DFT results

Compound; Space group; Functional; Remark; Result
ScCo2Pb; Fm-3m; HSE06; doubtful; volume 17.1 A^3/atom
hexagonal InPd2Au3; P-6m2; PBEsol; -; K0 155 GPa